Simulation summary

RuH2* dissociation to RuH* + H* at the (0001) surface of ruthenium
functional: harmonic transition-state theory on RPBE//rev-vdW-DF2
log10 of the forward rate constant in s⁻¹ (200 °C): 12.0
log10 of the forward rate constant in s⁻¹ (300 °C): 12.2
log10 of the forward rate constant in s⁻¹ (400 °C): 12.3
log10 of the backward rate constant in s⁻¹ (300 °C, per site at unit coverages): 11.1

formation of Mo(NH)I2* and H* from Mo(NH2)I2* on the Mo/N-terminated β-Mo2N(001) slab
functional: harmonic transition-state theory on RPBE//rev-vdW-DF2
remark: the program warned about an electronic state
log10 of the forward rate constant in s⁻¹ (200 °C): -1.7
log10 of the forward rate constant in s⁻¹ (300 °C): 1.1
log10 of the forward rate constant in s⁻¹ (400 °C): 3.0
log10 of the backward rate constant in s⁻¹ (300 °C, per site at unit coverages): -1.3

decomposition of surface-bound Rh(cyclo-CCHCHCHCH)(CH2CHCHCH2) to adsorbed Rh(CH2CHCHCH2) and adsorbed cyclo-CCHCHCHCH on rhodium (111)
functional: harmonic transition-state theory on rev-vdW-DF2
remark: this method missed its lab check on barriers
log10 of the forward rate constant in s⁻¹ (200 °C): 3.4
log10 of the forward rate constant in s⁻¹ (300 °C): 5.0
log10 of the forward rate constant in s⁻¹ (400 °C): 6.2
log10 of the backward rate constant in s⁻¹ (300 °C, per site at unit coverages): 12.7

CH3O* dissociation to HCHO* + H* on Si-terminated RhSi(011), a MnP-type structure indexed with b < a < c
functional: harmonic transition-state theory on r2SCAN+rVV10//rev-vdW-DF2
remark: the same calculation in rev-vdW-DF2 missed its lab check on barriers
log10 of the forward rate constant in s⁻¹ (200 °C): -0.2
log10 of the forward rate constant in s⁻¹ (300 °C): 1.9
log10 of the forward rate constant in s⁻¹ (400 °C): 3.3
log10 of the backward rate constant in s⁻¹ (300 °C, per site at unit coverages): 7.3

reaction Ir(C2H4)* → Ir* + C2H4* on Ir(111) precovered with 3.9 CO per nm², supercell area of 1.03 nm²
functional: harmonic transition-state theory on RPBE//rev-vdW-DF2
remark: DFT didn't follow the whole path
log10 of the forward rate constant in s⁻¹ (200 °C): -6.5
log10 of the forward rate constant in s⁻¹ (300 °C): -3.3
log10 of the forward rate constant in s⁻¹ (400 °C): -1.0
log10 of the backward rate constant in s⁻¹ (300 °C, per site at unit coverages): 11.1

CH3C(C)CH3* + O* -> CH3C(C)CH2* + OH* on Mo (110)
functional: harmonic transition-state theory on r2SCAN+rVV10//rev-vdW-DF2
remark: the same calculation in rev-vdW-DF2 missed its lab check on barriers
log10 of the forward rate constant in s⁻¹ (200 °C, per site at unit coverages): 0.5
log10 of the forward rate constant in s⁻¹ (300 °C, per site at unit coverages): 2.7
log10 of the forward rate constant in s⁻¹ (400 °C, per site at unit coverages): 4.2
log10 of the backward rate constant in s⁻¹ (300 °C, per site at unit coverages): 6.7

the reaction CoCp(CO)2* + H* → Co(CO)2* + CpH* on Al/Co-terminated CoAl(110)
functional: harmonic transition-state theory on RPBE//rev-vdW-DF2
remark: the program warned about an electronic state; only an estimate, as no saddle converged
log10 of the forward rate constant in s⁻¹ (200 °C, per site at unit coverages): 0.6
log10 of the forward rate constant in s⁻¹ (300 °C, per site at unit coverages): 3.1
log10 of the forward rate constant in s⁻¹ (400 °C, per site at unit coverages): 4.9

*CHCHCHCHCH → *CHCHCHCCH + *H on the Co/Si-terminated CoSi(100) facet
functional: harmonic transition-state theory on r2SCAN+rVV10//rev-vdW-DF2
remark: the same calculation in rev-vdW-DF2 missed its lab check on barriers; the slab's lower magnetic state isn't used
log10 of the forward rate constant in s⁻¹ (200 °C): 4.8
log10 of the forward rate constant in s⁻¹ (300 °C): 6.3
log10 of the forward rate constant in s⁻¹ (400 °C): 7.3
log10 of the backward rate constant in s⁻¹ (300 °C, per site at unit coverages): 9.3

*SiClF2 → *SiClF + *F on Mo5Si3(110) (Si-terminated)
functional: harmonic transition-state theory on optB88-vdW//rev-vdW-DF2
remark: the same calculation in rev-vdW-DF2 missed its lab check on barriers
log10 of the forward rate constant in s⁻¹ (200 °C): 6.5
log10 of the forward rate constant in s⁻¹ (300 °C): 7.6
log10 of the forward rate constant in s⁻¹ (400 °C): 8.4
log10 of the backward rate constant in s⁻¹ (300 °C, per site at unit coverages): 8.2

CCCHO* + O* -> CCCO* + OH* on Cu (111)
functional: harmonic transition-state theory on optB88-vdW//rev-vdW-DF2
remark: the same calculation in rev-vdW-DF2 missed its lab check on barriers
log10 of the forward rate constant in s⁻¹ (200 °C, per site at unit coverages): 5.3
log10 of the forward rate constant in s⁻¹ (300 °C, per site at unit coverages): 6.6
log10 of the forward rate constant in s⁻¹ (400 °C, per site at unit coverages): 7.6
log10 of the backward rate constant in s⁻¹ (300 °C, per site at unit coverages): 3.4

reaction Cu(CH3CH(CH2)CH3)* → Cu(CH3C(CH2)CH3)* + H* on Al-terminated θ-CuAl2(001)
functional: harmonic transition-state theory on rev-vdW-DF2
remark: this method missed its lab check on barriers; the barrier may be too low, as DFT didn't follow the whole path
log10 of the forward rate constant in s⁻¹ (200 °C): 6.6
log10 of the forward rate constant in s⁻¹ (300 °C): 7.7
log10 of the forward rate constant in s⁻¹ (400 °C): 8.5
log10 of the backward rate constant in s⁻¹ (300 °C, per site at unit coverages): 7.8

SiBrCl* decomposition to SiCl* + Br* on the Si termination of C49-TiSi2(021) in the a < c < b cell setting
functional: harmonic transition-state theory on r2SCAN+rVV10//rev-vdW-DF2
remark: the same calculation in rev-vdW-DF2 missed its lab check on barriers; the surface itself rearranges; no saddle, as the path falls straight to the products
log10 of the forward rate constant in s⁻¹ (200 °C): 11.1
log10 of the forward rate constant in s⁻¹ (300 °C): 11.3
log10 of the forward rate constant in s⁻¹ (400 °C): 11.5
log10 of the backward rate constant in s⁻¹ (300 °C, per site at unit coverages): 4.2

CH3CH(CH3)NCHCNC(CH3)CH3* dissociation to CH3CH(CH3)NCHCNC(CH2)CH3* + H* at the (111) surface of nickel
functional: harmonic transition-state theory on r2SCAN+rVV10//rev-vdW-DF2
remark: the same calculation in rev-vdW-DF2 missed its lab check on barriers
log10 of the forward rate constant in s⁻¹ (200 °C): 5.0
log10 of the forward rate constant in s⁻¹ (300 °C): 6.2
log10 of the forward rate constant in s⁻¹ (400 °C): 7.0

the reaction CHCHCH* → CHCHC* + H* on Al-terminated RuAl(100)
functional: harmonic transition-state theory on RPBE//rev-vdW-DF2
log10 of the forward rate constant in s⁻¹ (200 °C): -3.7
log10 of the forward rate constant in s⁻¹ (300 °C): -0.8
log10 of the forward rate constant in s⁻¹ (400 °C): 1.3
log10 of the backward rate constant in s⁻¹ (300 °C, per site at unit coverages): 5.6

reaction Ta(N(CH3)2)3(NH3)* → Ta(N(CH3)2)3* + NH3* on N-terminated ε-TaN(10-11)
functional: harmonic transition-state theory on optB88-vdW//rev-vdW-DF2
remark: the same calculation in rev-vdW-DF2 missed its lab check on barriers
log10 of the forward rate constant in s⁻¹ (200 °C): 8.1
log10 of the forward rate constant in s⁻¹ (300 °C): 9.1
log10 of the forward rate constant in s⁻¹ (400 °C): 9.9
log10 of the backward rate constant in s⁻¹ (300 °C, per site at unit coverages): -1.9

*AlClI → *AlI + *Cl on the Al/Ir-terminated IrAl(110) facet
functional: harmonic transition-state theory on RPBE//rev-vdW-DF2
log10 of the forward rate constant in s⁻¹ (200 °C): 3.4
log10 of the forward rate constant in s⁻¹ (300 °C): 4.9
log10 of the forward rate constant in s⁻¹ (400 °C): 6.0
log10 of the backward rate constant in s⁻¹ (300 °C, per site at unit coverages): 7.6

the reaction NiCp(NO)* → Ni(NO)* + (Cp)* on Ni/Si-terminated NiSi(111)
functional: harmonic transition-state theory on RPBE//rev-vdW-DF2
remark: DFT didn't follow the whole path
log10 of the forward rate constant in s⁻¹ (200 °C): -3.2
log10 of the forward rate constant in s⁻¹ (300 °C): -0.4
log10 of the forward rate constant in s⁻¹ (400 °C): 1.5
log10 of the backward rate constant in s⁻¹ (300 °C, per site at unit coverages): -5.2
log10 of the reaction probability per collision from the gas (300 °C): -6.7

the reaction SiF4* → SiF3* + F* on Si-terminated tetragonal MoSi2(112) precovered with 7.3 Si per nm², 1.24 nm² cell
functional: harmonic transition-state theory on RPBE//rev-vdW-DF2
remark: the search may have missed a lower arrangement of the layer; the reactant is unbound in this method, so this means little
log10 of the forward rate constant in s⁻¹ (200 °C): 1.6
log10 of the forward rate constant in s⁻¹ (300 °C): 3.3
log10 of the forward rate constant in s⁻¹ (400 °C): 4.5

AlI2 + NiCl2 → AlClI2 + NiCl reaction with all species adsorbed on Al/Ni-terminated NiAl(110)
functional: harmonic transition-state theory on rev-vdW-DF2
remark: this method missed its lab check on barriers; further bonds break past the saddle
log10 of the forward rate constant in s⁻¹ (200 °C, per site at unit coverages): 8.9
log10 of the forward rate constant in s⁻¹ (300 °C, per site at unit coverages): 9.6
log10 of the forward rate constant in s⁻¹ (400 °C, per site at unit coverages): 10.0

reaction TaCp(CO)4* → Ta(CO)4* + (Cp)* on Si-terminated TaSi2(10-12)
functional: harmonic transition-state theory on RPBE//rev-vdW-DF2
remark: the surface itself rearranges; DFT didn't follow the whole path; the reactant is unbound in this method, so this means little
log10 of the forward rate constant in s⁻¹ (200 °C): 3.6
log10 of the forward rate constant in s⁻¹ (300 °C): 5.4
log10 of the forward rate constant in s⁻¹ (400 °C): 6.6

reaction SiBr3I* → SiBr3* + I* on Si-terminated ZrSi2(021) (axes c < a < b)
functional: harmonic transition-state theory on optB88-vdW//rev-vdW-DF2
remark: the same calculation in rev-vdW-DF2 missed its lab check on barriers; the saddle is mainly another motion than the bond's breaking
log10 of the forward rate constant in s⁻¹ (200 °C): 11.5
log10 of the forward rate constant in s⁻¹ (300 °C): 11.7
log10 of the forward rate constant in s⁻¹ (400 °C): 11.8
log10 of the backward rate constant in s⁻¹ (300 °C, per site at unit coverages): -3.4
log10 of the reaction probability per collision from the gas (300 °C): 0.0

reaction Ti(CH3NCH2)(N(CH3)2)3* → Ti(N(CH3)2)3* + CH3NCH2* on Al-terminated Al3Ti(110)
functional: harmonic transition-state theory on rev-vdW-DF2
remark: this method missed its lab check on barriers; the barrier may be too low, as DFT didn't follow the whole path
log10 of the forward rate constant in s⁻¹ (200 °C): 5.9
log10 of the forward rate constant in s⁻¹ (300 °C): 7.0
log10 of the forward rate constant in s⁻¹ (400 °C): 7.8
log10 of the backward rate constant in s⁻¹ (300 °C, per site at unit coverages): 1.2

reaction Sc(Me-amd)* → Sc(CH3NC(CH3)NCH2)* + H* on Al/Sc-terminated Al3Sc(111), Me-amd: N,N'-dimethylacetamidinate
functional: harmonic transition-state theory on RPBE//rev-vdW-DF2
log10 of the forward rate constant in s⁻¹ (200 °C): 0.9
log10 of the forward rate constant in s⁻¹ (300 °C): 2.8
log10 of the forward rate constant in s⁻¹ (400 °C): 4.2
log10 of the backward rate constant in s⁻¹ (300 °C, per site at unit coverages): 6.8

RuSi(110) (CsCl type, Ru/Si-terminated): cyclo[C(CH2CH3)(SiH)CHCHCHCH]* → cyclo[C(CH2CH3)(Si)CHCHCHCH]* + H*
functional: harmonic transition-state theory on RPBE//rev-vdW-DF2
log10 of the forward rate constant in s⁻¹ (200 °C): 6.8
log10 of the forward rate constant in s⁻¹ (300 °C): 8.0
log10 of the forward rate constant in s⁻¹ (400 °C): 8.8
log10 of the backward rate constant in s⁻¹ (300 °C, per site at unit coverages): 10.4